{"compound": "InGaZnO4 (amorphous, low density, 5.53 g/cm³)", "system": "O atom (neighbours Zn at 1.98 Å (which has 4 O), In at 2.11 Å (6 O), In at 2.13 Å (6 O), Zn at 2.19 Å (5 O)), pristine structure from quench run 1", "method": "LAK ΔSCF on r2SCAN geometries", "remark": "not checked against measurements; a learned potential made the glass", "E_B(O 1s) − ⟨E_B(O 1s, defect-free film)⟩ [eV]": -0.46}
{"compound": "one Sb atom on free-standing monolayer h-BN with a four-atom hole (one B and its three neighbours)", "method": "r2SCAN+rVV10", "remark": "not checked against measurements", "energy barrier for passing through the monolayer from the landing site [eV]": 2.52}
{"compound": "β-Si3N4(0001) with 6.0 NH2 and 6.0 NH per nm²", "system": "band of the Si-C stretch of CH3 bonded to Si (mixed with the skeletal bend at Si bonded to C and three N; rock of CH3 bonded to Si; the lower in wavenumber of 2 such; one mode per cell) at the reacting site after the step N-H* + SiMe2(NMe2)2 → N-SiMe(NMe2)2* + CH4, 1.5 nm² cell", "method": "r2SCAN+rVV10", "remark": "not checked against measurements; the product may have lower forms", "infrared band strength per cell for out-of-plane polarisation [km/mol]": 4.5}
{"compound": "reaction Rh(chd)* → Rh* + chd* on Rh(211)", "system": "chd: 1,3-cyclohexadiene", "method": "RPBE//rev-vdW-DF2", "barrier height from the adsorbed reactant to the transition state [eV]": 0.91}
{"compound": "bare Cu(111)", "system": "reaction SiH(NMe2)3 → Si(NMe2)3* + H* (SiH(NMe2)3 = tris(dimethylamino)silane), 0.88 nm² cell", "method": "r2SCAN+rVV10", "remark": "this method missed its lab check on barriers", "energy barrier with respect to the adsorbed state [eV]": 0.16, "E_TS relative to the separated reactants [eV]": -0.99}
{"compound": "Mo3Re2C", "space_group": "#213", "system": "r2SCAN-relaxed structure", "method": "LAK", "G/A (ballistic) across (001) [×10¹⁵ S/m²]": 0.404, "G/A (ballistic) across (110) [×10¹⁵ S/m²]": 0.379, "G/A (ballistic) across (111) [×10¹⁵ S/m²]": 0.381}
{"compound": "Ruddlesden-Popper-type Ca2ZrO4", "system": "(001) film under -2% biaxial strain, Pbca", "method": "r2SCAN+rVV10", "remark": "not checked against measurements", "strain energy relative to the unstrained cell [meV per formula unit]": 66.7, "average biaxial stress (+ tensile, − compressive) [GPa]": -4.5}
{"compound": "protolytic elimination of H2 from SiH2Cl2 + HN(CH3)2 to form SiHCl2N(CH3)2 in the gas phase", "method": "ωB97X-D3(BJ)", "length of the new silicon–nitrogen bond in the first reaction product [Å]": 1.69, "Si-N Mayer BO (bond formed, product 1)": 1.24, "Hirshfeld stockholder charge on the first product's silicon atom [e]": 0.37, "H–H bond distance (new bond, second product) [Å]": 0.76, "bond order (Mayer) of the H-H bond created in the second product": 1.00}
{"compound": "zinc-blende SiGe", "system": "fluorine in an interstitial position (F_{i}), an ordered alloy, charge 0, spin 1/2, about Cs symmetry, nucleus: Si with 4 Ge at 2.38 to 2.40 Å, 5.51 Å from the atom with the most spin, mean of 2 alike", "method": "HSE", "remark": "this charge is never the stable one", "integrated spin magnetization in the atom's Voronoi volume [electrons]": 0.023, "s contribution to the site's PAW-sphere spin magnetisation [electrons]": 0.004, "N_p↑ − N_p↓ in the atom's PAW sphere [electrons]": 0.008}
{"compound": "the gas-phase reaction Zn(acac)2(PH3) → Zn(acac)2 + PH3", "system": "acac: acetylacetonato", "method": "PBE0-D3(BJ)", "remark": "not checked against measurements; a ligand is only loosely held", "DH_298 (bond dissociation enthalpy) [kJ mol⁻¹]": 11.2, "ΔS(298 K, 1 bar) for the reaction [J/(mol K)]": 105}
{"compound": "short-circuited IrAl(110)/Hf0.5Zr0.5O2(001)/IrAl(110) capacitor with a ferroelectric Pca2_1 film", "system": "8 cation planes thick, ordered alloy, CsCl-type IrAl strained to fit the film, abrupt single-domain model, polarization counted from cubic fluorite, polarized from bottom to top, with one O vacancy in the outermost layer at the bottom interface, one per 79 Å², neutral cell, planes counted from the interface that the polarization points away from", "method": "r2SCAN+rVV10", "remark": "not checked against measurements", "DOS at the Fermi level in cation layer 7 [per eV per cation]": 0.0040, "DOS at the Fermi level in cation layer 8 [per eV per cation]": 0.066}
{"compound": "In2O3 in the amorphous phase", "system": "O atom (bonded to 4 In; 3.14 Å from the defect) at an O vacancy holding one H (charge +1; as H on metal; the missing O was bonded to 3 In; nearest metals In at 2.0 Å, In at 2.2 Å, In at 2.5 Å, In at 3.2 Å and In at 3.7 Å)", "method": "r²SCAN", "remark": "such values missed their lab check; a learned potential made the glass", "¹⁷O NMR quadrupolar coupling parameter C_Q [MHz]": -2.10, "EFG asymmetry parameter η": 0.27}
{"compound": "wurtzite Al0.67Sc0.33N co-doped with Hf on 4.17% of cation sites and C on 4.17% of anion sites", "system": "cell and ions relaxed to zero stress, one Al30Sc16Hf2C2N46 SQS cell, single ferroelectric domain", "method": "LDA", "remark": "the same calculation in r2SCAN+rVV10 missed its lab check", "piezoelectric charge constant d33 [pm/V]": 43.4, "piezoelectric charge constant d31 [pm/V]": -14.8, "piezoelectric charge constant d15 [pm/V]": -1.9, "thin-film piezoelectric coefficient d33,f along c, substrate-clamped [pm/V]": 19.11}
{"compound": "the gas-phase reaction Ga(NEtMe)3 → Ga(NEtMe)2 + NEtMe", "method": "a collision-limit estimate on PBE0-D3(BJ)", "remark": "not checked against measurements", "log10 of the upper-bound first-order rate constant (s⁻¹) in the high-pressure limit at 200 °C": -11.2, "log10 of the upper-bound first-order rate constant (s⁻¹) in the high-pressure limit at 300 °C": -5.6, "log10 of the upper-bound first-order rate constant (s⁻¹) in the high-pressure limit at 400 °C": -1.7}
{"compound": "aqueous half-reaction [V(OH)(H2O)5]²⁺ + H⁺ + e⁻ ⇌ [V(H2O)6]²⁺", "method": "LC-ωPBE-D3(BJ)/SMD//B3LYP-D4 with no outer waters", "remark": "the same calculation in ωB97M-V/SMD missed its lab check; the method's mean absolute error on like measurements is 0.44 V", "standard electrode potential vs SHE [V]": 0.37}
{"compound": "gas-phase reaction Si(CH3)3(N(CH3)2) + cyclo[OSiH2OSiH2OSiH2] → Si(CH3)3(OSiH2OSiH2OSiH2N(CH3)2)", "system": "second reactant: a molecular model of a siloxane ring of three Si; surface modeled: silica", "method": "r2SCAN-D4//ωB97X-D3(BJ)", "remark": "not checked against measurements", "enthalpy change from reactants to products at 298 K [kJ mol⁻¹]": -52.1}
{"compound": "the gas-phase dissociation GeH2(NHMe2) → GeH(NHMe2) + H", "method": "r2SCAN-D4//ωB97X-D3(BJ)", "remark": "not checked against measurements", "BDE at 0 K [eV]": 2.95}
{"compound": "polar orthorhombic (Pca21) Hf0.5Zr0.5O2 with Er on 6.25% of the cation sites and compensating vacancies on 1.56% of the O sites", "system": "(111) film at +2% biaxial strain, one quasi-random Hf15Zr15Er2O63 cell, single domain, axis 1 the long one and 3 along the polarization as counted from fluorite", "method": "GGA-PBEsol", "remark": "not checked against measurements", "piezoelectric modulus e33 [C m⁻²]": -1.21, "piezoelectric modulus e31 [C m⁻²]": -2.02, "piezoelectric modulus e32 [C m⁻²]": -1.76, "piezoelectric modulus e15 [C m⁻²]": -0.31, "piezoelectric modulus e24 [C m⁻²]": 0.76}
{"compound": "elementary step TiF3* + * → TiF2* + F* on C54-TiSi2(111) with Si termination", "method": "r2SCAN+rVV10//rev-vdW-DF2", "remark": "this method puts whole depositions too far uphill", "reaction energy for separately adsorbed reactants and products [eV]": 0.32}
{"compound": "Si4O5N2 glass", "system": "one H2 molecule, at one cell's limiting aperture, a ring window of 6 Si, 1 N and 5 O atoms, centered 2.11 Å from the closest atom of the undeformed glass, nearest contact H–O 2.17 Å", "method": "transition-state theory on r2SCAN+rVV10", "remark": "not checked against measurements; a learned potential made the glass; uncertain by an order of magnitude or more; a real film may be far more permeable", "cell-specific log10 permeability (mol/(m s Pa), dilute gas, T = 25 °C)": -24.5, "cell-specific log10 permeability (mol/(m s Pa), dilute gas, T = 200 °C)": -20.2, "cell-specific log10 permeability (mol/(m s Pa), dilute gas, T = 400 °C)": -18.0, "cell-specific log10 permeability (mol/(m s Pa), dilute gas, T = 900 °C)": -15.7}
{"compound": "Σ97 (5 5 12)[1-10] symmetric tilt grain boundary in bcc W", "method": "r²SCAN", "remark": "not checked against measurements", "W_sep referenced to bulk-cut surfaces after relaxation [J/m²]": 5.61, "Griffith work of fracture of the perfect crystal on the boundary planes [J/m²]": 7.76}
{"compound": "otherwise hydrogen-covered (0001) face of 4H-SiC with bilayer steps", "system": "reaction SiH4(g) → SiH3* + H* (dissociative adsorption; SiH3 goes to the C atom and H to the Si atom) at an atom of a step's edge and the lower terrace's nearest (bare C and bare Si), 2.62 nm² surface cell", "method": "rev-vdW-DF2//r2SCAN+rVV10", "remark": "not checked against measurements", "ΔE_ads before reaction (negative if bound) [eV]": -0.23, "ΔE_rxn from the separated reactants to the product [eV]": -3.24}
{"compound": "6-atom Rh cluster on the bare α-MoO3(010) surface", "system": "best structure from the search, no reaction with the substrate", "method": "GGA-PBEsol", "remark": "the same calculation in r2SCAN+rVV10 missed its lab check; an atom lies within the surface", "adatom detachment energy (one atom, final state an isolated adatom) [eV]": 0.29}
{"compound": "Ir(CH2CHCH2)(CO)2 + Si2H6 → Ir(CH2CHCH2)(SiH3)2(CO)2 (gas phase, oxidative addition)", "method": "r2SCAN-D4//ωB97X-D3(BJ)", "remark": "the same calculation in ωB97M-V missed its lab check on activation energies", "Δ‡H at 298 K (singlet PES, referenced to separated reactants) [kJ mol⁻¹]": 23.3}